Computed values

Task: estimate the r2SCAN+rVV10 result for the reaction P-O + H2S → P-SH + H-O of one molecule with one P-O bond in borophosphosilicate glass (Si28B6P4O75, B:P:Si = 3:2:14) (pre-reactive complex at a 1.56 Å bond chosen as representative, in a 134° P–O–Si bridge, with 4 O on the attacked P and 1 P + 1 Si on the leaving O) (remark: the glass is a bond-switching model).
Answer: P(attacked)–O(leaving) distance 1.55 Å, separation between the P under attack and the incoming molecule's S 3.52 Å, S–H distance (S from the molecule, H the transferred atom) 1.35 Å and distance of the transferred hydrogen atom from the leaving oxygen atom 3.29 Å